DFT results

rev-vdW-DF2 gives MoH2Cp2 adsorbed on Si-terminated tetragonal MoSi2(112) precovered with 4.8 CH3 per nm² (1.65 nm² cell) a largest Mo-C bond length inside the adsorbate of 2.34 Å, a longest C-C bond length in the adsorbate of 1.44 Å and a d_Mo–H of the adsorbed species of 1.69 Å.